Calculated properties

Within scalar-relativistic r2SCAN, an isolated neutral C–Cl atom pair (lowest electronic state found, spin-unrestricted) is found to have a net number of unpaired electrons at 1.4 Å of 1.

an isolated pair of neutral Be and Cd atoms (lowest electronic state found, spin-unrestricted) was studied in scalar-relativistic r2SCAN (remark: spin-contaminated, so the true ground state's may differ), where its net number of unpaired electrons at 2 Å equals 0.00.